Computed values

* amorphous Al2O3 with 7.2 OH per nm², reaction O-H* + B2H6 → O-B2H5* + H2, 1.11 nm² cell, gas at 10 Pa: transition-state theory on HSE06-D3(BJ)//r2SCAN+rVV10 (remark: r2SCAN+rVV10 missed its lab check on sticking probabilities; a higher saddle may lie on the way; includes a surface proton's move; one patch of a glass that a learned potential made; other bonds change too; the slab has a lower form) Arrhenius activation energy of the reaction from the adsorbed state (250 °C) 0.77 eV, log10 of the rate constant of the reaction from the adsorbed state in s⁻¹ (250 °C) 4.3
* bare tungsten(110), reaction Mo(cht)(CO)3 → Mo(cht)(CO)2* + CO* (Mo(cht)(CO)3 = tricarbonyl(cycloheptatriene)molybdenum) at a full inhibitor layer of acetylacetone (enol) (bound by Hacac → C5H7O2* + ½ H2; 2.7 per nm²), at a gas pressure of 10 Pa, in a 1.48 nm² simulation cell: transition-state theory on r2SCAN+rVV10 (remark: not checked against measurements; from a constrained structure, not a true saddle; other bonds change too; the top may be a constrained point on the way into the layer; with estimated vibrations) Arrhenius activation energy of the reaction from the adsorbed state (250 °C) 1.66 eV, log10 of the prefactor of the reaction from the adsorbed state in s⁻¹ (250 °C) 9.4, log10 of the rate constant of the reaction from the adsorbed state in s⁻¹ (250 °C) -6.6, log10 of the reverse rate constant in s⁻¹ (250 °C) -6.0, log10 of the reaction probability per collision (250 °C) -19.3
* amorphous SiO2 with 4.1 OH/nm², reaction O-H* + Ru(acac)3 → O-Ru(acac)2* + Hacac (Ru(acac)3 = tris(acetylacetonato)ruthenium) at a full inhibitor layer of acetic acid (bound by AcOH + OH* → C2H3O2* + H2O; 3.4 per nm²), at a gas pressure of 10 Pa, in a 1.45 nm² simulation cell: transition-state theory on optB88-vdW//r2SCAN+rVV10 (remark: not checked against measurements; an unconfirmed saddle; crowded by its periodic images; one patch of a glass that a learned potential made; the slab has a lower form; with estimated vibrations) Arrhenius activation energy of the reaction from the adsorbed state (250 °C) 2.46 eV, log10 of the rate constant of the reaction from the adsorbed state in s⁻¹ (250 °C) -13.2
* a-Si3N4 surface bearing 4.3 NH2 groups and 4.3 NH groups per nm², reaction N-H* + MoO2(acac)2 → N-MoO2(acac)* + Hacac (MoO2(acac)2 = bis(acetylacetonato)dioxomolybdenum) at a full inhibitor layer of acetic acid (bound by AcOH + NH2* → C2H3O2* + NH3; 4.3 per nm²), at a gas pressure of 10 Pa, in a 1.16 nm² simulation cell: transition-state theory on ωB97M-V//r2SCAN+rVV10 (remark: not checked against measurements; an unconfirmed saddle; its edge-sharing tetrahedra may be unusually reactive; one patch of a glass that a learned potential made; the slab has a lower form; with estimated vibrations) Arrhenius activation energy of the reaction from the adsorbed state (250 °C) 1.92 eV, log10 of the rate constant of the reaction from the adsorbed state in s⁻¹ (250 °C) -8.1, log10 of the reverse rate constant in s⁻¹ (250 °C) 2.5, log10 of the reaction probability per collision (250 °C) -17.1
* amorphous HfO2 with 6.7 OH/nm², reaction O-H* + HfI4 → O-HfI3* + HI at a full inhibitor layer of acetylacetone (enol) (bound by Hacac + OH* → C5H7O2* + H2O; 3.3 per nm²), at a gas pressure of 10 Pa, in a 1.19 nm² simulation cell: transition-state theory on r2SCAN+rVV10 (remark: not checked against measurements; a surface atom is drawn up, over an unknown barrier; an unconfirmed saddle; one patch of a glass that a learned potential made; with estimated vibrations) Arrhenius activation energy of the reaction from the adsorbed state (250 °C) 1.10 eV, log10 of the prefactor of the reaction from the adsorbed state in s⁻¹ (250 °C) 12.5, log10 of the rate constant of the reaction from the adsorbed state in s⁻¹ (250 °C) 1.9, log10 of the reverse rate constant in s⁻¹ (250 °C) 7.4, log10 of the reaction probability per collision (250 °C) -11.6
* bare Mo(110), reaction HfCl4 → HfCl3* + Cl* at a full inhibitor layer of pyridine (bound by pyridine → C5H4N* + ½ H2; 4.6 per nm²), less one molecule per cell,, 1.54 nm² cell, gas at 10 Pa: transition-state theory on rev-vdW-DF2//r2SCAN+rVV10 (remark: not checked against measurements; an unconfirmed saddle; the inhibitors move aside, over an unknown barrier; with estimated vibrations) Arrhenius activation energy of the reaction from the adsorbed state (250 °C) 0.62 eV, log10 of the rate constant of the reaction from the adsorbed state in s⁻¹ (250 °C) 7.1, log10 of the reverse rate constant in s⁻¹ (250 °C) 10.9, log10 of the forward rate per site in s⁻¹, ignoring the reverse reaction (250 °C) 4.0
* bare TiN(100) surface, reaction HfCl4 → HfCl3* + Cl*, at a gas pressure of 10 Pa, in a 1.16 nm² simulation cell: transition-state theory on r2SCAN+rVV10 (remark: this method missed its lab check on sticking probabilities) Arrhenius activation energy of the reaction from the adsorbed state (250 °C) 1.63 eV, log10 of the prefactor of the reaction from the adsorbed state in s⁻¹ (250 °C) 13.5, log10 of the rate constant of the reaction from the adsorbed state in s⁻¹ (250 °C) -2.2, log10 of the reverse rate constant in s⁻¹ (250 °C) 11.2, log10 of the forward rate per site in s⁻¹, ignoring the reverse reaction (250 °C) -2.2
* Ru(0001), with a full layer of H in fcc hollows, reaction MoCl5 → MoCl4* + Cl*, 1.01 nm² cell, gas at 10 Pa: transition-state theory on optB88-vdW//r2SCAN+rVV10 (remark: r2SCAN+rVV10 missed its lab check on sticking probabilities; another reaction may be faster; crowded by its periodic images; the adsorbed molecule is an ion) Arrhenius activation energy of the reaction from the adsorbed state (250 °C) 0.42 eV, log10 of the rate constant of the reaction from the adsorbed state in s⁻¹ (250 °C) 7.6, log10 of the forward rate per site in s⁻¹, ignoring the reverse reaction (250 °C) 1.5
* bare copper(111), reaction [C6H6N]* + Ru(EtCp)2 → EtCp* + [C6H6N]Ru(EtCp) (Ru(EtCp)2 = bis(ethylcyclopentadienyl)ruthenium) at a full inhibitor layer of aniline (bound by aniline → C6H6N* + ½ H2; 5.4 per nm²), at a gas pressure of 10 Pa, in a 1.48 nm² simulation cell: transition-state theory on optB88-vdW//r2SCAN+rVV10 (remark: not checked against measurements; a surface atom is drawn up, over an unknown barrier; from a constrained structure, not a true saddle; with estimated vibrations) Arrhenius activation energy of the reaction from the adsorbed state (250 °C) 2.68 eV, log10 of the rate constant of the reaction from the adsorbed state in s⁻¹ (250 °C) -11.9, log10 of the reaction probability per collision (250 °C) -25.2